Computed values

crystal & symmetry & method & remark & Ti$_2$ZrCo$_3$–Ti$_2$ZrRh$_3$ mixing energy (P4/mmm endmembers as reference) [meV per atom] \\
\hline
Ti2ZrCoRh2 & I4mm & r²SCAN & doubtful: it includes the strain energy of another functional's geometry & -14.93 \\
Ti4Zr2CoRh5 & I4/mmm & r²SCAN & doubtful: it includes the strain energy of another functional's geometry & -22.04 \\